Calculated properties

crystal & symmetry & functional & N(EF) [per eV per atom] \\
\hline
calcium iridium germanide CaIrGe2 & Immm, No. 71 & r²SCAN & 0.51 \\